Relaxed structures from a DFT study of interstitial N at the coincidence interface of B20 CoSi(001) with two sheets of graphene

They can include metastable forms and reference structures, such as a clean host or a free molecule. Learned potentials proposed many of the starting structures, and made any amorphous part.

A periodic cell (C60Co48NSi48), relaxed in r2SCAN+rVV10 with the first 46 atoms held:
157
Lattice="8.7486 0 0 0 8.7486 0 1.9064 1.4703 21.3063" pbc="T T T"
C 3.593 1.201 15.536
C 2.238 1.596 15.544
C 1.842 2.95 15.548
C 3.99 8.596 15.549
C 5.925 1.786 15.564
C 4.571 2.179 15.555
C 8.259 2.369 15.584
C 6.903 2.764 15.576
C 9.238 3.348 15.565
C 4.177 3.535 15.566
C 2.821 3.928 15.556
C 6.508 4.119 15.555
C 5.155 4.514 15.559
C 8.843 4.702 15.559
C 7.488 5.097 15.554
C 2.426 5.284 15.564
C 9.821 5.679 15.573
C 4.761 5.868 15.554
C 3.407 6.262 15.568
C 7.092 6.451 15.572
C 5.738 6.847 15.556
C 9.427 7.034 15.595
C 8.072 7.43 15.605
C 3.01 7.617 15.573
C 1.655 8.012 15.579
C 5.343 8.201 15.555
C 7.677 8.786 15.586
C 6.32 9.18 15.57
C 10.008 9.366 15.568
C 8.655 9.762 15.577
Co 3.533 2.921 18.769
Co 7.903 2.899 18.754
Si 2.714 5.113 18.761
Si 7.092 5.099 18.757
Co 3.523 7.294 18.759
Co 7.903 7.28 18.751
Si 2.715 9.491 18.763
Si 7.088 9.472 18.757
Si 5.713 2.848 19.347
Si 10.085 2.848 19.347
Si 5.711 7.226 19.334
Si 10.083 7.224 19.342
Co 4.876 5.074 19.565
Co 9.248 5.068 19.566
Co 4.873 9.445 19.571
Co 9.249 9.444 19.57
Co 3.857 0.486 0.412
Co 8.231 0.485 0.414
Si 2.977 2.714 0.36
Si 7.352 2.712 0.361
Co 3.858 4.862 0.411
Co 8.232 4.861 0.412
Si 2.978 7.087 0.363
Si 7.352 7.086 0.362
Co 1.658 1.394 1.698
Co 6.032 1.393 1.697
Si 0.791 3.54 1.742
Si 5.164 3.539 1.74
Co 1.656 5.769 1.698
Co 6.032 5.769 1.695
Si 0.791 7.914 1.746
Si 5.164 7.913 1.742
Si 3.797 1.349 2.549
Si 3.797 5.725 2.548
Si 8.173 1.348 2.55
Co 2.929 3.585 2.594
Co 7.303 3.583 2.595
Si 8.175 5.723 2.551
Co 2.929 7.959 2.6
Co 7.303 7.955 2.599
Si 1.61 0.528 3.925
Si 5.984 0.527 3.921
Co 0.743 2.67 3.873
Co 5.111 2.668 3.871
Si 1.611 4.902 3.925
Si 5.986 4.904 3.914
Co 0.743 7.045 3.882
Co 5.11 7.045 3.875
Si 2.973 2.72 4.728
Si 7.358 2.71 4.725
Si 2.974 7.096 4.742
Si 7.353 7.088 4.729
Co 3.843 0.484 4.788
Co 8.22 0.479 4.777
Co 8.222 4.848 4.778
Co 3.847 4.86 4.773
Co 6.049 1.406 6.043
Co 6.048 5.766 6.042
Co 1.68 1.391 6.053
Si 0.795 3.528 6.132
Si 5.175 3.549 6.102
Co 1.684 5.761 6.057
Si 0.802 7.921 6.127
Si 5.16 7.918 6.116
Si 8.181 1.324 6.924
Si 3.804 1.377 6.908
Co 2.928 3.59 6.923
Co 7.307 3.557 6.928
Si 3.818 5.718 6.911
Si 8.168 5.693 6.913
Co 7.28 7.936 6.923
Co 2.931 7.975 6.966
Co 0.8 2.596 8.249
Co 5.174 2.682 8.197
Co 0.732 6.968 8.166
Co 5.154 7.022 8.206
Si 6.005 4.885 8.439
Si 6.005 9.272 8.405
Si 1.625 4.85 8.469
Si 1.582 9.188 8.641
Si 7.38 2.611 9.032
Si 3.015 2.69 9.032
Co 3.833 4.836 9.036
Co 8.193 4.786 9.022
Si 7.354 6.968 9.025
Co 8.136 9.165 9.02
Co 3.895 9.321 9.023
Si 3.002 6.925 9.056
N 2.561 8.375 9.898
C 7.23 1.414 12.278
C 5.874 1.808 12.272
C 9.564 1.997 12.345
C 8.21 2.392 12.296
C 3.147 2.578 12.331
C 1.793 2.976 12.32
C 5.48 3.162 12.265
C 4.126 3.555 12.276
C 7.814 3.746 12.257
C 6.458 4.142 12.255
C 1.399 4.33 12.282
C 8.793 4.726 12.256
C 3.731 4.912 12.276
C 2.376 5.309 12.304
C 6.064 5.496 12.269
C 4.71 5.892 12.297
C 8.399 6.082 12.274
C 7.042 6.475 12.274
C 9.378 7.059 12.332
C 6.646 7.829 12.279
C 5.291 8.223 12.315
C 8.983 8.414 12.338
C 7.627 8.807 12.28
C 4.895 9.578 12.314
C 3.541 1.224 12.386
C 1.982 6.663 12.37
C 4.313 7.245 12.364
C 2.961 7.64 12.435
C 1.212 9.392 12.404
C 2.565 8.997 12.454
Co 7.018 4.155 20.849
Co 7.017 8.528 20.849
Si 3.524 2.018 20.86
Si 7.897 2.013 20.857
Co 2.643 4.16 20.851
Si 3.525 6.393 20.856
Si 7.898 6.389 20.853
Co 2.642 8.533 20.851

A periodic cell (C60Co48Si48), relaxed in r2SCAN+rVV10 with the first 46 atoms held:
156
Lattice="8.7486 0 0 0 8.7486 0 1.9064 1.4703 21.3063" pbc="T T T"
C 3.593 1.201 15.536
C 2.238 1.596 15.544
C 1.842 2.95 15.548
C 3.99 8.596 15.549
C 5.925 1.786 15.564
C 4.571 2.179 15.555
C 8.259 2.369 15.584
C 6.903 2.764 15.576
C 9.238 3.348 15.565
C 4.177 3.535 15.566
C 2.821 3.928 15.556
C 6.508 4.119 15.555
C 5.155 4.514 15.559
C 8.843 4.702 15.559
C 7.488 5.097 15.554
C 2.426 5.284 15.564
C 9.821 5.679 15.573
C 4.761 5.868 15.554
C 3.407 6.262 15.568
C 7.092 6.451 15.572
C 5.738 6.847 15.556
C 9.427 7.034 15.595
C 8.072 7.43 15.605
C 3.01 7.617 15.573
C 1.655 8.012 15.579
C 5.343 8.201 15.555
C 7.677 8.786 15.586
C 6.32 9.18 15.57
C 10.008 9.366 15.568
C 8.655 9.762 15.577
Co 3.533 2.921 18.769
Co 7.903 2.899 18.754
Si 2.714 5.113 18.761
Si 7.092 5.099 18.757
Co 3.523 7.294 18.759
Co 7.903 7.28 18.751
Si 2.715 9.491 18.763
Si 7.088 9.472 18.757
Si 5.713 2.848 19.347
Si 10.085 2.848 19.347
Si 5.711 7.226 19.334
Si 10.083 7.224 19.342
Co 4.876 5.074 19.565
Co 9.248 5.068 19.566
Co 4.873 9.445 19.571
Co 9.249 9.444 19.57
Co 3.856 0.488 0.422
Co 8.23 0.488 0.422
Si 2.976 2.717 0.366
Si 7.351 2.716 0.368
Co 3.857 4.863 0.42
Co 8.23 4.863 0.421
Si 2.977 7.09 0.368
Si 7.35 7.089 0.369
Co 1.657 1.4 1.707
Co 6.031 1.398 1.706
Co 1.656 5.773 1.707
Co 6.03 5.772 1.706
Si 0.789 3.544 1.754
Si 5.163 3.543 1.753
Si 0.789 7.918 1.754
Si 5.164 7.916 1.753
Si 3.797 1.354 2.562
Si 8.172 1.354 2.563
Co 2.928 3.589 2.611
Co 7.301 3.589 2.612
Si 3.798 5.728 2.562
Si 8.172 5.728 2.562
Co 2.928 7.963 2.612
Co 7.301 7.963 2.612
Si 1.61 0.535 3.941
Si 5.984 0.535 3.94
Co 0.741 2.675 3.891
Co 5.114 2.675 3.891
Si 1.611 4.91 3.941
Si 5.985 4.91 3.941
Co 0.74 7.049 3.891
Co 5.114 7.049 3.891
Si 2.976 2.722 4.749
Si 7.351 2.72 4.749
Si 2.977 7.095 4.75
Si 7.351 7.094 4.749
Co 3.843 0.491 4.797
Co 8.218 0.49 4.795
Co 3.844 4.866 4.797
Co 8.218 4.864 4.796
Co 1.669 1.401 6.081
Co 6.042 1.401 6.081
Si 0.79 3.548 6.136
Si 5.164 3.549 6.135
Co 1.67 5.776 6.082
Co 6.043 5.776 6.081
Si 0.789 7.921 6.136
Si 5.163 7.922 6.135
Si 3.803 1.346 6.947
Si 8.177 1.34 6.945
Si 8.18 5.715 6.946
Co 2.924 3.578 6.955
Co 7.296 3.574 6.952
Si 3.804 5.718 6.951
Co 7.296 7.945 6.953
Co 2.924 7.95 6.955
Co 0.782 2.66 8.241
Co 5.157 2.666 8.243
Co 0.782 7.037 8.243
Co 5.154 7.039 8.243
Si 1.624 4.884 8.473
Si 5.994 4.885 8.473
Si 1.618 9.258 8.466
Si 5.989 9.261 8.459
Si 7.373 2.623 9.045
Co 8.191 4.815 9.043
Si 7.37 6.99 9.047
Co 3.81 9.207 9.047
Co 8.18 9.188 9.042
Si 2.998 2.636 9.053
Co 3.812 4.829 9.059
Si 2.996 7.009 9.056
C 4.123 3.542 12.24
C 1.394 4.314 12.244
C 8.788 4.71 12.246
C 3.727 4.897 12.224
C 2.371 5.292 12.239
C 4.894 9.562 12.249
C 3.539 1.209 12.252
C 7.226 1.399 12.273
C 5.872 1.794 12.26
C 9.559 1.982 12.269
C 8.206 2.377 12.28
C 3.143 2.564 12.252
C 1.789 2.96 12.254
C 5.476 3.147 12.256
C 7.808 3.731 12.264
C 6.453 4.127 12.268
C 6.059 5.48 12.27
C 4.706 5.877 12.255
C 8.393 6.066 12.261
C 7.037 6.459 12.274
C 1.976 6.646 12.256
C 9.371 7.043 12.261
C 4.311 7.23 12.274
C 2.956 7.624 12.267
C 6.642 7.813 12.27
C 5.288 8.208 12.268
C 8.976 8.397 12.26
C 7.621 8.793 12.261
C 2.559 8.98 12.265
C 1.206 9.376 12.266
Si 3.523 2.019 20.865
Si 7.897 2.015 20.862
Co 2.642 4.162 20.856
Co 7.017 4.157 20.855
Si 3.524 6.394 20.861
Si 7.897 6.39 20.859
Co 2.641 8.535 20.856
Co 7.016 8.529 20.854

A slab (C60Co48NSi48, net moment 0.6 μB), relaxed in r2SCAN+rVV10 with the first 46 atoms held:
157
Lattice="8.7486 0 0 0 8.7486 0 0 0 31.25" pbc="T T F"
C 6.32 0.431 9.846
C 1.259 0.617 9.844
C 3.593 1.201 9.812
C 2.238 1.596 9.82
C 5.925 1.786 9.84
C 4.571 2.179 9.831
C 1.842 2.95 9.824
C 0.489 3.348 9.842
C 4.177 3.535 9.842
C 2.821 3.928 9.833
C 6.508 4.119 9.832
C 5.155 4.514 9.836
C 0.094 4.702 9.836
C 7.488 5.097 9.831
C 2.426 5.284 9.84
C 1.072 5.679 9.85
C 4.761 5.868 9.831
C 3.407 6.262 9.844
C 7.092 6.451 9.848
C 5.738 6.847 9.833
C 3.01 7.617 9.849
C 5.343 8.201 9.832
C 3.99 8.596 9.825
C 7.677 0.037 9.863
C 8.655 1.013 9.854
C 8.259 2.369 9.861
C 6.903 2.764 9.853
C 0.678 7.034 9.872
C 8.072 7.43 9.881
C 1.655 8.012 9.856
Si 2.715 0.742 13.039
Si 7.088 0.723 13.034
Co 3.533 2.921 13.045
Co 7.903 2.899 13.03
Si 2.714 5.113 13.038
Si 7.092 5.099 13.033
Co 3.523 7.294 13.036
Co 7.903 7.28 13.028
Si 1.336 2.848 13.624
Si 5.713 2.848 13.624
Si 1.334 7.224 13.619
Si 5.711 7.226 13.61
Co 0.5 0.695 13.847
Co 4.873 0.696 13.848
Co 0.499 5.068 13.842
Co 4.876 5.074 13.842
C 7.629 -0.001 6.488
C 2.568 0.187 6.482
C 1.213 0.583 6.485
C 4.901 0.771 6.481
C 3.546 1.166 6.479
C 7.234 1.354 6.486
C 5.879 1.749 6.483
C 0.818 1.937 6.484
C 8.212 2.332 6.486
C 3.151 2.52 6.479
C 1.796 2.916 6.481
C 5.484 3.104 6.481
C 4.13 3.499 6.48
C 7.817 3.687 6.484
C 6.462 4.082 6.483
C 1.401 4.27 6.482
C 0.047 4.665 6.484
C 3.734 4.853 6.481
C 2.38 5.248 6.483
C 6.067 5.437 6.483
C 4.713 5.832 6.482
C 8.4 6.02 6.487
C 7.046 6.415 6.486
C 1.985 6.603 6.485
C 0.63 6.998 6.488
C 4.318 7.186 6.482
C 2.963 7.582 6.484
C 6.65 7.769 6.486
C 5.296 8.165 6.483
C 0.235 8.353 6.488
Co 7.005 4.149 15.148
Co 7.004 8.522 15.149
Si 3.518 2.003 15.161
Si 7.893 1.998 15.158
Co 2.63 4.154 15.151
Si 3.519 6.378 15.157
Si 7.893 6.374 15.153
Co 2.629 8.527 15.151
Co 1.383 1.938 16.028
Co 5.758 1.937 16.027
Si 0.497 4.177 15.965
Si 4.871 4.178 15.964
Co 1.383 6.31 16.026
Co 5.758 6.31 16.025
Si 0.498 8.551 15.965
Si 4.871 8.551 15.965
Co 3.564 2.86 17.312
Co 7.939 2.858 17.309
Co 3.564 7.232 17.31
Co 7.94 7.231 17.307
Si 2.696 0.629 17.367
Si 7.069 0.628 17.364
Si 2.696 5.003 17.368
Si 7.069 5.002 17.364
Co 0.459 0.677 18.22
Co 4.832 0.678 18.222
Si 1.33 2.814 18.175
Si 5.701 2.814 18.174
Co 0.459 5.051 18.222
Co 4.832 5.051 18.224
Si 1.329 7.187 18.173
Si 5.702 7.188 18.171
Si 7.889 1.995 19.549
Co 2.645 4.131 19.506
Co 7.013 4.132 19.497
Si 7.89 6.368 19.547
Co 2.644 8.505 19.501
Co 7.015 8.508 19.497
Si 3.517 1.995 19.559
Si 3.515 6.365 19.556
Co 1.376 1.949 20.42
Co 5.745 1.95 20.421
Si 0.51 4.18 20.36
Si 4.877 4.182 20.372
Co 1.378 6.317 20.421
Co 5.747 6.323 20.414
Si 0.51 8.557 20.355
Si 4.879 8.556 20.359
Si 7.063 0.638 21.747
Co 3.572 2.867 21.721
Co 7.945 2.875 21.687
Si 7.065 5.016 21.743
Co 3.578 7.242 21.699
Co 7.954 7.252 21.678
Si 2.679 0.622 21.75
Si 2.688 5 21.784
Co 0.439 0.651 22.578
Co 4.811 0.667 22.583
Si 1.315 2.81 22.585
Si 5.698 2.817 22.58
Co 0.442 5.029 22.568
Co 4.823 5.042 22.604
Si 1.322 7.174 22.575
Si 5.701 7.191 22.561
Co 7.069 4.125 23.841
Co 7.048 8.486 23.839
Co 2.676 4.079 23.911
Co 2.678 8.476 23.869
Si 3.47 1.863 24.107
Si 7.893 1.971 24.076
Si 7.956 6.354 24.105
Si 3.58 6.349 24.175
Co 1.279 1.882 24.703
Co 5.76 1.86 24.721
Co 1.38 6.272 24.691
Co 5.79 6.351 24.702
Si 0.525 8.45 24.742
Si 4.907 8.461 24.748
Si 0.509 4.12 24.761
Si 5.085 4.29 24.844
N 4.131 2.957 25.319

A slab (C60Co48NSi48, net moment 0.2 μB), relaxed in r2SCAN+rVV10 with the first 46 atoms held:
157
Lattice="8.7486 0 0 0 8.7486 0 0 0 31.25" pbc="T T F"
C 6.32 0.431 9.846
C 1.259 0.617 9.844
C 3.593 1.201 9.812
C 2.238 1.596 9.82
C 5.925 1.786 9.84
C 4.571 2.179 9.831
C 1.842 2.95 9.824
C 0.489 3.348 9.842
C 4.177 3.535 9.842
C 2.821 3.928 9.833
C 6.508 4.119 9.832
C 5.155 4.514 9.836
C 0.094 4.702 9.836
C 7.488 5.097 9.831
C 2.426 5.284 9.84
C 1.072 5.679 9.85
C 4.761 5.868 9.831
C 3.407 6.262 9.844
C 7.092 6.451 9.848
C 5.738 6.847 9.833
C 3.01 7.617 9.849
C 5.343 8.201 9.832
C 3.99 8.596 9.825
C 7.677 0.037 9.863
C 8.655 1.013 9.854
C 8.259 2.369 9.861
C 6.903 2.764 9.853
C 0.678 7.034 9.872
C 8.072 7.43 9.881
C 1.655 8.012 9.856
Si 2.715 0.742 13.039
Si 7.088 0.723 13.034
Co 3.533 2.921 13.045
Co 7.903 2.899 13.03
Si 2.714 5.113 13.038
Si 7.092 5.099 13.033
Co 3.523 7.294 13.036
Co 7.903 7.28 13.028
Si 1.336 2.848 13.624
Si 5.713 2.848 13.624
Si 1.334 7.224 13.619
Si 5.711 7.226 13.61
Co 0.5 0.695 13.847
Co 4.873 0.696 13.848
Co 0.499 5.068 13.842
Co 4.876 5.074 13.842
C 2.641 0.149 6.482
C 1.286 0.544 6.484
C 4.974 0.732 6.48
C 3.619 1.127 6.479
C 7.307 1.315 6.486
C 5.952 1.71 6.482
C 0.891 1.898 6.483
C 8.285 2.293 6.485
C 3.224 2.482 6.478
C 1.87 2.877 6.48
C 5.557 3.065 6.481
C 4.203 3.46 6.479
C 7.89 3.648 6.484
C 6.536 4.043 6.483
C 1.475 4.231 6.482
C 0.12 4.627 6.484
C 3.808 4.815 6.48
C 2.453 5.21 6.482
C 6.141 5.398 6.483
C 4.786 5.793 6.482
C 8.473 5.981 6.486
C 7.119 6.376 6.486
C 2.058 6.564 6.485
C 0.703 6.959 6.487
C 4.391 7.148 6.482
C 3.036 7.543 6.483
C 6.724 7.731 6.485
C 5.369 8.126 6.482
C 0.308 8.314 6.488
C 7.702 8.709 6.487
Co 7.006 4.149 15.148
Co 2.63 8.527 15.15
Co 7.005 8.522 15.148
Si 3.52 2.004 15.16
Si 7.894 1.999 15.158
Co 2.631 4.155 15.151
Si 3.52 6.378 15.156
Si 7.894 6.375 15.154
Co 1.385 1.938 16.027
Co 5.76 1.938 16.027
Si 0.498 4.177 15.965
Si 4.872 4.179 15.964
Co 1.385 6.311 16.025
Co 5.76 6.311 16.025
Si 0.498 8.551 15.965
Si 4.873 8.551 15.964
Co 3.566 2.861 17.311
Co 7.94 2.859 17.309
Co 3.567 7.232 17.309
Co 7.94 7.232 17.309
Si 2.698 0.629 17.363
Si 7.072 0.628 17.363
Si 2.697 5.003 17.367
Si 7.071 5.003 17.366
Co 0.463 0.679 18.223
Co 4.832 0.678 18.22
Si 1.333 2.815 18.173
Si 5.703 2.817 18.172
Co 0.461 5.05 18.223
Co 4.835 5.053 18.223
Si 1.33 7.186 18.17
Si 5.704 7.187 18.173
Si 7.89 1.997 19.544
Co 2.643 4.134 19.51
Co 7.01 4.138 19.503
Si 3.516 6.367 19.549
Co 2.64 8.505 19.496
Co 7.014 8.508 19.495
Si 3.516 1.994 19.554
Si 7.888 6.368 19.552
Co 1.384 1.941 20.417
Co 5.747 1.953 20.412
Si 0.509 4.184 20.36
Si 4.877 4.193 20.375
Co 1.382 6.322 20.414
Co 5.746 6.319 20.433
Si 0.512 8.553 20.357
Si 4.884 8.564 20.358
Si 7.068 0.643 21.741
Co 3.582 2.875 21.692
Co 7.946 2.872 21.669
Co 3.581 7.255 21.666
Co 7.951 7.255 21.679
Si 2.683 0.62 21.789
Si 2.696 5.023 21.788
Si 7.049 5.012 21.768
Co 0.452 0.644 22.57
Co 4.813 0.684 22.58
Si 1.307 2.796 22.56
Si 5.707 2.826 22.558
Co 0.431 5.028 22.568
Si 1.336 7.173 22.574
Si 5.681 7.21 22.581
Co 4.805 5.069 22.66
Co 2.64 4.053 23.832
Co 7.069 8.515 23.831
Co 7.042 4.11 23.85
Co 2.717 8.404 23.919
Si 7.916 6.364 24.04
Si 7.931 1.981 24.093
Si 3.554 1.939 24.157
Si 3.525 6.214 24.506
Co 1.362 1.874 24.675
Co 5.757 1.927 24.699
Si 0.511 4.072 24.73
Co 1.304 6.251 24.682
Co 5.821 6.394 24.735
Si 0.542 8.468 24.734
Si 4.939 8.548 24.741
Si 4.914 4.046 24.812
N 4.526 5.45 25.767

A slab (C60Co48NSi48, net moment 0.3 μB), relaxed in r2SCAN+rVV10 with the first 46 atoms held:
157
Lattice="8.7486 0 0 0 8.7486 0 0 0 31.25" pbc="T T F"
C 6.32 0.431 9.846
C 1.259 0.617 9.844
C 3.593 1.201 9.812
C 2.238 1.596 9.82
C 5.925 1.786 9.84
C 4.571 2.179 9.831
C 1.842 2.95 9.824
C 0.489 3.348 9.842
C 4.177 3.535 9.842
C 2.821 3.928 9.833
C 6.508 4.119 9.832
C 5.155 4.514 9.836
C 0.094 4.702 9.836
C 7.488 5.097 9.831
C 2.426 5.284 9.84
C 1.072 5.679 9.85
C 4.761 5.868 9.831
C 3.407 6.262 9.844
C 7.092 6.451 9.848
C 5.738 6.847 9.833
C 3.01 7.617 9.849
C 5.343 8.201 9.832
C 3.99 8.596 9.825
C 7.677 0.037 9.863
C 8.655 1.013 9.854
C 8.259 2.369 9.861
C 6.903 2.764 9.853
C 0.678 7.034 9.872
C 8.072 7.43 9.881
C 1.655 8.012 9.856
Si 2.715 0.742 13.039
Si 7.088 0.723 13.034
Co 3.533 2.921 13.045
Co 7.903 2.899 13.03
Si 2.714 5.113 13.038
Si 7.092 5.099 13.033
Co 3.523 7.294 13.036
Co 7.903 7.28 13.028
Si 1.336 2.848 13.624
Si 5.713 2.848 13.624
Si 1.334 7.224 13.619
Si 5.711 7.226 13.61
Co 0.5 0.695 13.847
Co 4.873 0.696 13.848
Co 0.499 5.068 13.842
Co 4.876 5.074 13.842
C 2.594 0.168 6.483
C 1.239 0.563 6.486
C 4.927 0.751 6.481
C 3.572 1.146 6.48
C 7.26 1.334 6.486
C 5.905 1.729 6.483
C 0.844 1.917 6.484
C 8.238 2.313 6.486
C 3.177 2.501 6.479
C 1.823 2.896 6.481
C 5.51 3.084 6.482
C 4.156 3.479 6.48
C 7.843 3.667 6.485
C 6.489 4.062 6.484
C 1.427 4.25 6.483
C 0.073 4.646 6.485
C 3.76 4.834 6.481
C 2.406 5.229 6.483
C 6.093 5.417 6.484
C 4.739 5.812 6.483
C 8.426 6 6.487
C 7.072 6.395 6.486
C 2.011 6.583 6.486
C 0.656 6.979 6.489
C 4.344 7.167 6.483
C 2.989 7.562 6.484
C 6.677 7.75 6.486
C 5.322 8.145 6.483
C 0.261 8.333 6.489
C 7.655 8.728 6.488
Co 7.006 4.149 15.148
Co 7.005 8.523 15.149
Si 3.519 2.003 15.161
Si 7.893 1.998 15.158
Co 2.631 4.155 15.151
Si 3.52 6.379 15.157
Si 7.894 6.375 15.154
Co 2.63 8.528 15.15
Co 1.385 1.938 16.027
Co 5.76 1.937 16.027
Si 0.498 4.177 15.964
Si 4.872 4.178 15.963
Co 1.385 6.312 16.025
Co 5.76 6.312 16.025
Si 0.498 8.551 15.965
Si 4.873 8.551 15.965
Co 3.567 2.859 17.311
Co 7.941 2.858 17.309
Co 3.565 7.234 17.31
Co 7.94 7.234 17.308
Si 2.697 0.629 17.367
Si 7.071 0.628 17.367
Si 2.697 5.004 17.364
Si 7.071 5.003 17.363
Co 0.46 0.677 18.221
Co 4.835 0.676 18.222
Si 1.331 2.813 18.173
Si 5.705 2.812 18.172
Co 0.459 5.052 18.218
Co 4.835 5.053 18.22
Si 1.331 7.191 18.17
Si 5.705 7.191 18.173
Co 2.647 4.132 19.497
Co 7.024 4.131 19.496
Si 7.892 6.373 19.548
Co 2.643 8.508 19.505
Co 7.019 8.511 19.508
Si 3.516 1.987 19.554
Si 7.892 1.993 19.553
Si 3.52 6.372 19.551
Si 4.887 4.175 20.349
Co 1.379 1.94 20.42
Co 5.751 1.945 20.418
Si 0.51 4.18 20.351
Co 1.374 6.326 20.41
Co 5.755 6.327 20.409
Si 0.508 8.561 20.363
Si 4.88 8.558 20.368
Co 3.575 2.862 21.688
Co 7.953 2.872 21.697
Si 2.698 5.015 21.738
Si 7.07 5.013 21.741
Co 3.565 7.247 21.692
Co 7.954 7.254 21.696
Si 2.673 0.62 21.808
Si 7.059 0.64 21.771
Si 1.335 2.831 22.544
Co 4.809 0.646 22.609
Co 0.448 0.659 22.61
Si 5.691 2.803 22.57
Co 4.836 5.025 22.553
Co 0.458 5.054 22.564
Si 1.335 7.201 22.557
Si 5.696 7.185 22.561
Co 2.7 4.132 23.835
Co 7.042 4.13 23.845
Co 7.033 8.488 23.886
Si 3.592 6.305 24.043
Co 2.607 8.438 24.024
Si 3.546 1.98 24.114
Si 7.905 2.043 24.085
Si 7.926 6.335 24.073
Co 1.355 2.008 24.635
Co 5.722 1.902 24.697
Si 0.536 4.142 24.716
Si 4.91 4.113 24.738
Co 1.406 6.266 24.703
Co 5.739 6.276 24.691
Si 0.308 0.007 24.837
Si 4.885 8.467 24.767
N 1.469 7.786 25.619

A slab (C60Co48NSi48, net moment 0.8 μB), relaxed in r2SCAN+rVV10 with the first 46 atoms held:
157
Lattice="8.7486 0 0 0 8.7486 0 0 0 31.25" pbc="T T F"
C 6.32 0.431 9.846
C 1.259 0.617 9.844
C 3.593 1.201 9.812
C 2.238 1.596 9.82
C 5.925 1.786 9.84
C 4.571 2.179 9.831
C 1.842 2.95 9.824
C 0.489 3.348 9.842
C 4.177 3.535 9.842
C 2.821 3.928 9.833
C 6.508 4.119 9.832
C 5.155 4.514 9.836
C 0.094 4.702 9.836
C 7.488 5.097 9.831
C 2.426 5.284 9.84
C 1.072 5.679 9.85
C 4.761 5.868 9.831
C 3.407 6.262 9.844
C 7.092 6.451 9.848
C 5.738 6.847 9.833
C 3.01 7.617 9.849
C 5.343 8.201 9.832
C 3.99 8.596 9.825
C 7.677 0.037 9.863
C 8.655 1.013 9.854
C 8.259 2.369 9.861
C 6.903 2.764 9.853
C 0.678 7.034 9.872
C 8.072 7.43 9.881
C 1.655 8.012 9.856
Si 2.715 0.742 13.039
Si 7.088 0.723 13.034
Co 3.533 2.921 13.045
Co 7.903 2.899 13.03
Si 2.714 5.113 13.038
Si 7.092 5.099 13.033
Co 3.523 7.294 13.036
Co 7.903 7.28 13.028
Si 1.336 2.848 13.624
Si 5.713 2.848 13.624
Si 1.334 7.224 13.619
Si 5.711 7.226 13.61
Co 0.5 0.695 13.847
Co 4.873 0.696 13.848
Co 0.499 5.068 13.842
Co 4.876 5.074 13.842
N 3.375 1.867 4.766
C 3.604 1.125 5.989
C 3.149 2.612 5.99
C 2.587 0.189 6.336
C 4.968 0.772 6.319
C 1.785 2.965 6.319
C 4.167 3.549 6.332
C 1.252 0.603 6.384
C 5.91 1.764 6.37
C 0.844 1.972 6.372
C 5.501 3.134 6.38
C 7.665 0.025 6.534
C 7.265 1.378 6.474
C 8.237 2.359 6.474
C 7.837 3.712 6.531
C 6.481 4.106 6.525
C 1.415 4.301 6.493
C 3.762 4.878 6.502
C 2.402 5.278 6.522
C 4.351 7.208 6.523
C 2.991 7.608 6.505
C 5.338 8.185 6.493
C 0.273 8.38 6.53
C 0.063 4.692 6.575
C 6.095 5.46 6.583
C 4.741 5.861 6.569
C 8.426 6.047 6.615
C 7.076 6.439 6.614
C 2.012 6.625 6.572
C 0.659 7.026 6.587
C 6.69 7.793 6.576
Co 7.006 4.149 15.148
Co 7.005 8.523 15.148
Si 3.519 2.003 15.16
Si 7.894 1.999 15.157
Co 2.631 4.155 15.151
Si 3.52 6.379 15.156
Si 7.894 6.375 15.153
Co 2.63 8.528 15.15
Co 1.385 1.938 16.028
Co 5.76 1.937 16.027
Si 0.498 4.178 15.965
Si 4.873 4.178 15.963
Co 1.385 6.312 16.026
Co 5.76 6.311 16.025
Si 0.499 8.551 15.965
Si 4.873 8.551 15.965
Co 3.567 2.86 17.31
Co 7.941 2.858 17.309
Co 3.567 7.233 17.309
Co 7.941 7.232 17.308
Si 2.698 0.629 17.365
Si 7.072 0.628 17.365
Si 2.698 5.004 17.365
Si 7.072 5.003 17.364
Co 0.46 0.677 18.221
Co 4.835 0.677 18.221
Si 1.331 2.814 18.173
Si 5.706 2.814 18.172
Co 0.461 5.052 18.222
Co 4.835 5.052 18.221
Si 1.331 7.189 18.172
Si 5.706 7.188 18.172
Co 2.644 4.133 19.5
Co 7.019 4.133 19.5
Co 2.644 8.508 19.5
Co 7.019 8.507 19.5
Si 3.518 1.995 19.551
Si 7.892 1.995 19.551
Si 3.518 6.369 19.551
Si 7.892 6.369 19.551
Co 1.377 1.948 20.417
Co 5.751 1.948 20.417
Si 0.51 4.183 20.36
Si 4.884 4.183 20.36
Co 1.377 6.322 20.417
Co 5.751 6.322 20.417
Si 0.51 8.557 20.36
Si 4.885 8.557 20.36
Co 3.577 2.873 21.692
Co 7.952 2.873 21.692
Co 3.577 7.247 21.692
Co 7.952 7.247 21.692
Si 2.688 0.635 21.759
Si 7.063 0.635 21.759
Si 2.688 5.009 21.759
Si 7.063 5.009 21.759
Co 0.445 0.658 22.583
Co 4.82 0.658 22.583
Si 1.325 2.809 22.573
Si 5.699 2.809 22.573
Co 0.445 5.033 22.583
Co 4.82 5.033 22.583
Si 1.325 7.183 22.573
Si 5.699 7.183 22.573
Co 2.682 4.104 23.859
Co 7.056 4.104 23.859
Co 2.682 8.478 23.858
Co 7.056 8.478 23.858
Si 3.553 1.961 24.118
Si 7.927 1.961 24.118
Si 3.552 6.336 24.118
Si 7.927 6.336 24.118
Co 1.363 1.9 24.697
Co 5.738 1.9 24.697
Si 0.543 4.104 24.747
Si 4.917 4.104 24.747
Co 1.363 6.274 24.697
Co 5.738 6.274 24.697
Si 0.543 8.479 24.747
Si 4.917 8.479 24.747
